First-principles data

Calculations on a surface Ti atom (bonded to 7 Si, and to F of the adsorbate; level with the adsorbate-free surface's top heavy atom) beside reacted SF4 (split into S (on Si and Ti), 3 × F (on Ti) and F (on Si and Ti)) on clean C54 TiSi2(001) surface (surface concentration Γ = 0.64 nm⁻²) with RPBE ΔSCF on r²SCAN+rVV10 geometries (remark: its lab check passed, but had no case like this; the thin slab distorts; the surface is metastable, as it has a lower form; its calibration, in a metal, may not carry over; other products may be lower) yield a binding energy of the Ti 2p3/2 photoemission line (zero at the Fermi level, calibrated using one measured line) of 453.88 eV.

With r²SCAN ΔSCF on r²SCAN+rVV10 geometries, we obtain for a surface Ti atom (bonded to 5 N, and to C of the adsorbate; level with the adsorbate-free surface's top heavy atom) beside intact adsorbed CF3 on clean TiN(100) (surface concentration Γ = 0.86 nm⁻²) (remark: its lab check passed, but had no case like this; its calibration, in a metal, may not carry over) a binding energy of the Ti 2p3/2 photoemission line (zero at the Fermi level, calibrated using one measured line) of 454.92 eV.